DFT results

| Formula | Space group | Functional | Energy of formation [eV per atom] |
|---|---|---|---|
| double perovskite Y2CoMnO6 | - | GGA-PBE | -2.47 |
| Mg1 O5 Sr2 Zr1 | No. 46 | r²SCAN | -3.25 |
| Cu2 F9 Rb6 | No. 8 | GGA-PBE | -2.27 |
| As1 C1 Zr2 | No. 166 | r²SCAN | -1.11 |
| Na1 Rh6 Si4 | No. 187 | r²SCAN | -0.79 |
| LaPdAsO6 | P312 | r2SCAN+rVV10 | -1.90 |
| Al4 Sc1 Ta1 | No. 216 | r²SCAN | -0.40 |
| Cu1 Li1 S1 | No. 216 | HSEsol | -0.90 |
| K1 Na1 O3 Si1 | No. 12 | r²SCAN | -2.47 |
| Si1 U2 | No. 12 | GGA-PBE | -0.31 |
| Co1 F6 Sr1 | No. 148 | r2SCAN+U | -2.72 |
| Er2 O4 Sr1 | No. 62 | HSE | -3.50 |